PBEsol+DMFT predicts that Al₃Ni₅ (space group No. 65) (+1% biaxial strain in the (100) plane) has a calculated band gap of 0.0 eV. BEEF-vdW gives HSe (space group P-1) a volume of 23 Å³/atom. HSE12 predicts that L10 CuAu (remark: doubtful) has a mean Fermi velocity of 14.31 10⁵ m/s. GGA-PBEsol predicts that YZrInAl (space group P4mm) has a volume of 22 Å³/atom.